First-principles data

PET-OMat-S (machine-learned potential) gives As2MnV [P-3m1, trigonal] (remark: without LO-TO splitting) an ω_max(Γ) of 268 1/cm. PBEsol predicts that Nb2O5 [C2/m, monoclinic] (remark: without LO-TO splitting) has an ω_max(Γ) of 956 1/cm. Experimentally, Nb2O5 (H, P2/m) has a highest zone-centre phonon of 995 cm⁻¹ (298 K). PBE predicts that AlMoNbTi [F-43m, cubic] (remark: without LO-TO splitting) has an ω_max(Γ) of 321 1/cm. MACE-MPA-0 (machine-learned potential) predicts that CaZrP2 [R-3m] (remark: without LO-TO splitting) has an ω_max(Γ) of 313 1/cm.